First-principles data

GGA-PBEsol gives Nb diffusion along the Σ5 (210)[001] symmetric tilt grain boundary in fcc Ir (remark: the same calculation in r2SCAN missed its lab check; may depend on the cell's width) a migration barrier of the pair of substitutional Nb and a vacancy on Ir sites (along [1-20]) of 2.14 eV.